DFT results

Formula & Case & Functional & Remark & ΔE$_{ads}$ for the molecularly adsorbed state (negative = stable) [eV] \\
\hline
alpha-cristobalite SiO$_{2}$(101) with 4.9 surface Si-H sites/nm² & MoOCl4 adsorbed, 1.63 nm² cell & HSE06-D3(BJ)//r2SCAN+rVV10 & not checked against measurements & -0.69 \\